First-principles data

Q: What does DFT-PBEsol give for Po3SSr4 (Pm-3m) (remark: doubtful: the cell and its end members may not have kept one structure)?
A: The energy of mixing ΔE_mix (reference states: SrPo and SrS, both in space group Fm-3m) is 99.60 meV/atom.

Task: estimate the DFT (r2SCAN) result for AgAl3Ni2 (P4/mmm).
Answer: mean density of states in a window of roughly ±0.2 eV centred on EF 0.306 states/eV per atom

Task: estimate the r2SCAN+SOC result for InAl4N5 (I-4).
Answer: CBM effective mass 0.28 m₀

Q: What does hybrid DFT (HSE06) give for the (100) surface of MgSn2Sb2 (Cmc21) (9.5 Å film)?
A: The calculated Eg is 0.00 eV.

Task: estimate the HSE03 result for Co6Si6Ti (P6/mmm).
Answer: magnetization M 0.09 μ_B/atom

Task: estimate the TASK result for BeCdSe2 (Pna21).
Answer: CBM effective mass 0.23 m₀

Task: estimate the hybrid DFT (HSE06) result for the (001) surface of Ru2Si (C2/m) (21.7 Å film) (remark: doubtful: it includes the strain energy of another functional's geometry).
Answer: surface energy per unit area 2.51 J/m^2

Q: What does DFT-PBEsol give for Mn2CoAl2B2 (Cmmm)?
A: The E_f is -0.56 eV per atom.

Task: estimate the DFT-PBEsol result for a (100) slab of CoFeSi2Sr (I-4m2) (slab thickness = 5.9 Å).
Answer: vacuum work function 3.76 eV

Q: What does PET-MAD-S 1.6 (machine-learned potential) give for AgFr3K2P2 (R-3m)?
A: The E_f is -0.29 eV per atom.

Q: What does DFT-PBEsol give for Nb_Ta in As4MoTa (Cm) (1/6 substitution)?
A: The mean density of states in a window of roughly ±0.4 eV centred on EF is 0.423 states/eV per atom.

Task: estimate the r2SCAN+SOC result for Mo3Ti5 (Pmm2).
Answer: average volume per atom 16.4 Å^3/atom

Task: estimate the AM05 result for Y_Pd in L12 FePd3 (1/24 substitution).
Answer: mean density of states in a window of roughly ±0.4 eV centred on EF 1.056 states/eV per atom, spin polarization P close to the Fermi level -57.59 % and largest on-site spin moment 3.253 Bohr magnetons

Q: What does MS-PBEl give for Ag3Na2P2Rb (C2/m)?
A: The calculated Eg is 0.78 eV.

Task: estimate the hybrid DFT (HSE06) result for La10ZnAgPb6 (P-31m).
Answer: E_f -0.69 eV per atom

Task: estimate the DFT-PBEsol result for the (100) surface of PrAgSb2 (P4/nmm) (4.3 Å film).
Answer: surface energy per unit area 0.96 J/m^2

Q: What does DFT-PBEsol give for MgS2TeZn2 (Imm2)?
A: The mh* (harmonic average over directions) is 0.558 m₀, the arithmetic mean of the Voigt and Reuss shear moduli is 22.11 GPa, the Young's modulus E in the Hill approximation is 59.06 GPa, the Hill-averaged Poisson ratio is 0.336 and the aggregate compressional wave velocity VP is 4.645 km s⁻¹.

Task: estimate the DFT (r2SCAN) result for a (100) slab of AgGa2Pt2 (P4/mbm) (slab thickness = 11.1 Å).
Answer: surface energy per unit area 1.52 J/m^2

Q: What does RS-DDH give for AgNCO (P21/m)?
A: The calculated largest energy gap near the Fermi level is 5.534 eV and the calculated occupied-unoccupied gap is 5.534 eV.

Q: What does SOGGA11 give for Ni substituting for Zn in ZrTiZn4 (F-43m) (1 in 16) (remark: doubtful)?
A: The net spin magnetic moment per cell is 7.946 Bohr magnetons.

Task: estimate the SG4 result for AgNbSe3 (Cmcm) (remark: doubtful: it includes the strain energy of another functional's geometry).
Answer: E_f -0.57 eV per atom

Q: What does DFT (r2SCAN) give for B replacing Zn in LiNbO3-type zinc metastannate (substitution level 1/8)?
A: The unit-cell edge length a is 5.235 Å, the c is 14.26 Å, the avg. dopant–NN distance (3 neighbors) is 1.410 Å and the relative variation of the volume per atom is 0.359 %.

Q: What does SOGGA give for B4BaCaF16 (C2/m)?
A: The CBM effective mass is 1.29 m₀.

Task: estimate the DFT (LDA) result for a (110) slab of CuMgP (F-43m) (slab thickness = 8.2 Å).
Answer: conduction band minimum below the vacuum level 3.61 eV